First-principles data

Pb4C3Ge in P3m1 by r²SCAN (remark: doubtful: it includes the strain energy of another functional's geometry) → E_f 1.18 eV per atom
tetragonal Cs4RbCl3Br2 in P4/mmm, No. 123 by PET-MAD-S 1.6+D3(BJ) (machine-learned potential) → E_f -2.27 eV per atom